First-principles data

[LDA] AlAuN₂Zr₄ (space group No. 187): electronic DOS in a window of about ±0.2 eV centered on the Fermi energy = 0.521 states/eV per atom